Simulation summary

According to HSE06 with spin-orbit coupling where it matters, at 300 K, Bi3GaO6 (bismuth gallium oxide) (Cmc21) has an electron density-of-states effective mass (HSE06) of 1.22 m_e. At the HSE06 level, Bi4V2O11 (bismuth vanadium oxide) (P21/c) shows an electron density-of-states effective mass (HSE06) of 1.09 m_e, a N_v*K* (electrons, HSE06) of 0.9, a minimum eigenvalue of the electron effective mass tensor at the HSE06 level of 1.00 m_e, a m_e* (HSE06, heaviest direction) of 1.43 m_e, a HSE06 minimum direct CB1–CB2 splitting near the CBM of 0.05 eV and an assured HSE06 conduction-band complexity factor of 0.9. According to HSE06 with spin-orbit coupling where it matters, at 300 K, ilmenite-type ZnGeO3 has an electron density-of-states effective mass (HSE06) of 0.27 m_e. At the HSE06 with spin-orbit coupling where it matters, at 300 K level, Ba3In2O5Cl2 (I4/mmm) shows an electron density-of-states effective mass (HSE06) of 0.35 m_e. According to HSE06 with spin-orbit coupling where it matters, at 300 K, rock-salt SrO (Fm-3m) has an electron density-of-states effective mass (HSE06) of 1.19 m_e. At the HSE06 with spin-orbit coupling where it matters, at 300 K level, PtGaO4 (platinum gallium oxide) (I41md) (remark: without spin-orbit coupling) shows an electron density-of-states effective mass (HSE06) of 1.11 m_e. At the HSE06 with spin-orbit coupling where it matters, at 300 K level, SrSb2O4 (C2/m) (carriers: electrons) shows an electron density-of-states effective mass (HSE06) of 2.07 m_e. According to HSE06 with spin-orbit coupling where it matters, at 300 K, MgHfN2 (I41/amd) has an electron density-of-states effective mass (HSE06) of 0.36 m_e. At the HSE06 with spin-orbit coupling where it matters, at 300 K level, Be2GeSiN4 (Pmn21) shows an electron density-of-states effective mass (HSE06) of 0.41 m_e. At the HSE06 with spin-orbit coupling where it matters, at 300 K level, MgTiN2 (magnesium titanium nitride) (R-3m) shows an electron density-of-states effective mass (HSE06) of 1.20 m_e. At the HSE06 with spin-orbit coupling where it matters, at 300 K level, petedunnite (CaZnSi2O6) (C2/c) shows an electron density-of-states effective mass (HSE06) of 0.42 m_e. According to HSE06 with spin-orbit coupling where it matters, at 300 K, YBi15O24 (yttrium bismuth oxide) (Pm) has an electron density-of-states effective mass (HSE06) of 0.37 m_e. According to HSE06 with spin-orbit coupling where it matters, at 300 K, Ag2HfTe3 (silver hafnium telluride) (C2/m) (carriers: electrons) has an electron density-of-states effective mass (HSE06) of 1.83 m_e. According to HSE06 with spin-orbit coupling where it matters, at 300 K, Th2AsON (P3m1) has an electron density-of-states effective mass (HSE06) of 0.73 m_e. According to HSE06 with spin-orbit coupling where it matters, at 300 K, CaRh2O4 (calcium rhodium oxide) (Pnma) has an electron density-of-states effective mass (HSE06) of 1.07 m_e. At the HSE06 with spin-orbit coupling where it matters, at 300 K level, pyroxene-type BiGaO3 shows an electron density-of-states effective mass (HSE06) of 0.38 m_e. At the HSE06 with spin-orbit coupling where it matters, at 300 K level, Ga8O5(BO4)(BO3)3 (Cm) shows an electron density-of-states effective mass (HSE06) of 0.43 m_e. According to HSE06 with spin-orbit coupling where it matters, at 300 K, La4AgO7 (lanthanum silver oxide) (C2/m) (remark: without spin-orbit coupling) has an electron density-of-states effective mass (HSE06) of 3.68 m_e. According to HSE06 with spin-orbit coupling where it matters, at 300 K, Mn24SnSi7O32F16 (Cm) (carriers: electrons) (remark: without spin-orbit coupling) has an electron density-of-states effective mass (HSE06) of 0.47 m_e. According to HSE06 with spin-orbit coupling where it matters, at 300 K, Ho3ScO6 (holmium scandium oxide) (R-3) (remark: without spin-orbit coupling) has an electron density-of-states effective mass (HSE06) of 0.48 m_e. At the HSE06 with spin-orbit coupling where it matters, at 300 K level, double perovskite Ba2YBiO6 (Fm-3m) shows an electron density-of-states effective mass (HSE06) of 0.90 m_e. At the HSE06 with spin-orbit coupling where it matters, at 300 K level, SmVO4 (samarium vanadium oxide) (I41/a) (remark: without spin-orbit coupling) shows an electron density-of-states effective mass (HSE06) of 4.25 m_e. At the HSE06 with spin-orbit coupling where it matters, at 300 K level, YAlO3 perovskite shows an electron density-of-states effective mass (HSE06) of 3.33 m_e. At the HSE06 with spin-orbit coupling where it matters, at 300 K level, Y2O2(O2) (C2/m) shows an electron density-of-states effective mass (HSE06) of 2.47 m_e.